Simulation summary

Formula	Case	Theory	Remark	Harmonic wavenumber of the band's lowest mode [cm-1]	Harmonic wavenumber of the band's highest mode [cm-1]	Harmonic wavenumber (as seen by a field normal to the surface) [cm-1]	Harmonic wavenumber (as seen by a field parallel to the surface) [cm-1]
hydroxylated (101) face of α-cristobalite SiO2 with 4.9 OH nm⁻² present as single silanols	band of the Si-O stretch of OH bonded to Si (mixed with the bend of OH bonded to Si; motion of the slab's own bonds; 6 modes per cell) at the reacting site before the step O-SiMe3* + Si2Cl6 → O-Si(SiCl3)Cl2* + SiMe3Cl (earlier: SiMe3(NMe2) binds at O-H and loses NMe2 as HNMe2; SiCl3 = trichlorosilyl), in-plane cell area of 1.6 nm²	r2SCAN+rVV10	such values missed their lab check in r2SCAN+rVV10	893	975	925	911